Computed values

Pd2Si [P-62m], free-standing wire, 0.58 nm across and running along [2-1-10],, 12 atoms/cell, cell formula Pd8Si4 by PBEsol + non-self-consistent spin-orbit coupling on rescaled r2SCAN geometries (remark: partly reconstructed from the ideal cut) => electronic density of states at the Fermi energy, N(EF) 0.659 states/(eV atom)
trigonal Te [P3121], interstitial Cu, with the pure elements as reservoirs by r2SCAN+rVV10 with HSE06 band edges (remark: an unsure finite-size correction; a lower state may be missing; not checked against measurements) => defect formation energy with EF halfway between the VBM and CBM 0.66 eV, equilibrium charge state for a mid-gap Fermi level 1 e
elementary step Mo(NH3)(CO)* → Mo(CO)* + NH3* on the Mo/N termination of β-Mo2N(001) by harmonic transition-state theory on rev-vdW-DF2 (remark: this method missed its lab check on barriers; the program warned about an electronic state) => log₁₀(k_−1/s⁻¹), reverse step, per site with θ = 1 for each reacting adsorbate, T = 300 °C 5.5
ALD surface step HCOOH* + F* → HCOO* + HF* on Ir(111) with 11.6 nm⁻² of preadsorbed F, supercell area of 1.03 nm² by harmonic transition-state theory on r2SCAN+rVV10//rev-vdW-DF2 (remark: the same calculation in rev-vdW-DF2 missed its lab check on clean surfaces' barriers; only an estimate, as no saddle converged; may be too fast, as any rise to the separated fragments isn't counted) => log10(kf/s⁻¹) at 200 °C, per site at unit coverages 8.2, log10(kf/s⁻¹) at 300 °C, per site at unit coverages 9.1, log10(kf/s⁻¹) at 400 °C, per site at unit coverages 9.8
SiO2/Si(001), Si dangling bond (backed by three Si, a centre of the Pb family) near the interface, 0.9 Å into the Si from interface 1, total charge +1, reaction: Si-H + H in a bond of the channel → bare Si + H2 by DFT-r2SCAN (remark: one path at one site in one model; the H2 is bound to the site; may include a change elsewhere in the stack; the same calculation in HSE06 missed its lab check) => relative energy of the initial configuration (zero: isolated neutral dangling bond + gaseous H2 + hole at the top of the Si valence band) -0.41 eV, ΔETS relative to a lone neutral dangling bond, H2 gas and a hole at Ev of Si 0.72 eV, energy of the final configuration relative to an isolated uncharged dangling bond, H2 in vacuum and a hole at the valence-band maximum of silicon 0.44 eV
Lu2MgGe2 [P4/mbm], DFT-r2SCAN optimised crystal structure by PBEsol + Boltzmann transport with a constant mean free path (remark: the same calculation in r2SCAN missed its lab check) => apparent carrier conc. n_Hall at 295 K (from magnitude of avg. RH) 1.39 ×10²² cm⁻³, Hall mobility μH at 295 K per nanometer of mean free path 1.53 cm²/(V s)
Os [P63/mmc], interstitial He at the I2 stacking fault on (0001) by DFT-r2SCAN (remark: not checked against measurements) => segregation energy for the most stable site in the planar fault, with negative values meaning binding -0.529 eV
baddeleyite-type HfO2, iron interstitial (Fe_{i}), +1 charge state, S = 3/2, near-Ci symmetry by DFT-HSE06 => total spin population on the Fe atoms 2.93 electrons, total spin population on the Hf atoms -0.11 electrons, total spin population on the O atoms 0.18 electrons
aqueous cleavage of the Si-N bond of SiH-NH at a corner of the cage Si4(NH)6, whose other corners bear H (a cluster model of silicon nitride) by acid hydrolysis with H3O⁺, 3 extra explicit H2O, [etchant] = 1 M, associative pathway by ωB97M-V/SMD//B3LYP-D4 (remark: this method missed its lab check; the change with temperature is unreliable; rough, as its top isn't a saddle; ωB97M-V's Si-N barriers are far below those from measured etch rates) => free energy of activation ΔG_act (80 °C, max. rise from reactants or any prior minimum) 6.3 kJ mol⁻¹, log10 of the pseudo-first-order Eyring rate constant per bond in s⁻¹ at 80 °C and 1 mol/L etchant 11.9, free energy of activation ΔG_act (160 °C, max. rise from reactants or any prior minimum) 19.2 kJ mol⁻¹, log10 of the pseudo-first-order Eyring rate constant per bond in s⁻¹ at 160 °C and 1 mol/L etchant 10.6
aqueous cleavage of the In-N bond of [In(OH)3-NH2]⁻ (a cluster model of InN in an alkali) by F⁻, 3 extra explicit H2O, [etchant] = 1 M, incoming ligand coordinates to the metal first by ωB97M-V/C-PCM//B3LYP-D4 (remark: this method missed its lab check; the change with temperature is unreliable; continuum solvation is poor at so high a charge; the metal has fewer neighbors than in many solids, so may react far more easily than its film; the metal may hold too few waters; ωB97M-V's barriers on metals are below measured ones) => log10 of the pseudo-first-order Eyring rate constant per bond in s⁻¹ at 80 °C and 1 mol/L etchant 9.6
amorphous SiO2 with 4.1 OH per nm², reaction O-H* + HfCp(NMe2)3 → O-Hf(C5H5)(NMe2)2* + HNMe2 (HfCp(NMe2)3 = (cyclopentadienyl)tris(dimethylamido)hafnium), 1.45 nm² cell by rev-vdW-DF2//r2SCAN+rVV10 (remark: r2SCAN+rVV10 missed its lab check on barriers; one patch of a glass that a learned potential made; the slab has a lower form) => transition-state energy referenced to the reactants at infinite separation -1.46 eV, largest Ea from a path minimum 0.26 eV
amorphous In-Ga-Zn oxide (In:Ga:Zn = 10:1:1), O atom (neighbours Ga at 1.90 Å (which has 4 O), In at 2.09 Å (5 O), In at 2.29 Å (6 O), In at 2.29 Å (4 O); 2.69 Å from the defect) at an O vacancy (charge 0; the missing O was bonded to 3 In; nearest metals In at 2.0 Å, In at 2.1 Å, In at 2.3 Å, In at 2.9 Å and Zn at 3.2 Å) by LAK on r2SCAN geometries (remark: such values missed their lab check; a learned potential made the glass; it may ionize in a larger cell) => ¹⁷O NMR quadrupolar coupling parameter C_Q 3.07 MHz, asymmetry ηQ of the quadrupole coupling tensor 0.50
α-Al2O3, zinc interstitial (Zn_{i}), charge state +2 by DFT-HSE06 => on-site spring constant k_min of zinc in the most compliant direction 15.8 eV/Å², middle eigenvalue of the on-site force-constant matrix of Zn 15.8 eV/Å², largest eigenvalue of the on-site force-constant matrix of Zn 29.9 eV/Å²
Co_Ti substitutional defect at the (011) twin boundary in C54-type TiSi2, substituting on the most open Ti site, one solute atom per 1.13 nm², with a the shortest axis and c the longest by DFT-r2SCAN (remark: not checked against measurements) => segregation energy relative to a substitutional site in bulk TiSi2 (negative = favorable segregation) 0.05 eV
4H-SiC, cobalt interstitial (Co_{i}), spin-polarized, total moment 2 μB at charge state +1 and 1 μB at charge state 0, not the lowest-energy structure but a metastable one at charge state +1 by DD-r2SCAN (remark: one charge is never the lowest (negative U)) => (1+/0) defect level above the top of the valence band 1.72 eV, (1+/0) defect level below the bottom of the conduction band 1.78 eV
gaseous Co(MeCp)2, name: bis(methylcyclopentadienyl)cobalt by B2GP-PLYP-D3(BJ)//ωB97X-D3(BJ) (remark: this method's mean absolute error is over its lab check's limit; the double hybrid and the other functionals disagree) => adiabatic ionisation energy 4.14 eV
InGaZnO4 in the amorphous phase, O atom (bonded to 1 In, 1 Ga and 2 Zn; 2.79 Å from the defect) at an O vacancy (charge 0; the missing O was bonded to 2 In and 2 Ga; nearest metals In at 1.6 Å, Ga at 2.0 Å, Ga at 2.4 Å, In at 2.6 Å and Zn at 2.9 Å) by LAK on r2SCAN geometries (remark: such values missed their lab check; a learned potential made the glass) => ¹⁷O NMR quadrupolar coupling parameter C_Q -2.22 MHz
wurtzite ZnO [P63mc], Mn on Zn's site, charge +1, spin 2, about Cs symmetry, nucleus: Zn with 4 O at 1.95 to 2.00 Å, 3.32 Å from the atom with the most spin, mean of 2 alike by DFT-HSE06 (remark: the isotropic part lacks core polarization) => zinc-67 hyperfine interaction along the principal axis of weakest coupling 1.54 MHz, zinc-67 hyperfine interaction along the principal axis of intermediate coupling strength 1.72 MHz, largest-magnitude principal value of the ⁶⁷Zn hyperfine tensor 2.25 MHz
CdI2-type HfS2, sulfur-site germanium (Ge_{S}), growth conditions chosen to minimise the dopant's formation energy, chemical potentials of 0 eV (Ge) and -1.72 eV (S) referenced to the elements by r2SCAN+rVV10 with HSE06 band edges (remark: not checked against measurements) => defect formation energy ΔHD,q (q = +1, EF = EV) 1.98 eV, defect formation energy ΔHD,q (q = 0, EF = EV) 2.97 eV, defect formation energy ΔHD,q (q = -1, EF = EV) 4.33 eV, defect formation energy ΔHD,q (q = -2, EF = EV) 5.89 eV
polar orthorhombic (Pca21) Hf0.5Zr0.5O2 with Cd on 6.25% of the cation sites and compensating vacancies on 3.12% of the O sites, stress-free, one quasi-random Hf15Zr15Cd2O62 cell by DFT-HSE06 (remark: not checked against measurements) => calculated bandgap (counting any defect levels) 4.74 eV
bare TiN(100), ordered monolayer of the thiol C11H24OS (R-SH → RS* + ½ H2, R = 11-hydroxyundecyl), 3.74 molecules per nm², 1 per cell by r2SCAN+rVV10 on rev-vdW-DF2 geometries (remark: this kind of calculation missed its lab check; such changes were mostly too negative) => work-function modification Δϕ due to the coating 0.98 eV
C dangling bond (three Si back bonds) near the interface of SiO2 with the polar faces of 4H-SiC, 0.8 Å into the 4H-SiC from interface 2, the C face, (000-1), of 4H-SiC against SiO2, total charge 0, reaction: among the atoms of C• + HCl, a step that breaks Cl-H and forms Si-Cl and O-H by r2SCAN+rVV10 (remark: one path at one site in one model; a more direct path may be much lower; not checked against measurements) => apparent reaction barrier measured from the isolated neutral dangling bond and gaseous HCl 1.41 eV
single In adatom on a free-standing pristine 1H-TaS2 monolayer by RPBE on rev-vdW-DF2 geometries (remark: the same calculation in r2SCAN+rVV10 missed its lab check) => binding energy at the most stable site, relative to the free atom (positive = bound) 2.58 eV, transition-state energy for penetration relative to the free atom 2.97 eV
diamond cubic Si [Fd-3m], substitutional vanadium atom, charge state -1, 2 unpaired electrons, free-carrier scattering neglected, defect concentration 1 × 10²⁰ cm⁻³ by r2SCAN + T-matrix and Boltzmann transport (remark: this method missed its lab check on dopants that give free carriers; leaves out scattering by the defect's spin or reorientation) => mean phonon-defect scattering rate at 1 THz (mass perturbation only) 0.018 ns⁻¹, mean phonon-defect scattering rate at 1.5 THz (mass perturbation only) 0.10 ns⁻¹, mean phonon-defect scattering rate at 2 THz (mass perturbation only) 0.40 ns⁻¹, mean phonon-defect scattering rate at 3 THz (mass perturbation only) 4.7 ns⁻¹, mean phonon-defect scattering rate at 4 THz (mass perturbation only) 29 ns⁻¹, mean phonon-defect scattering rate at 6 THz (mass perturbation only) 19 ns⁻¹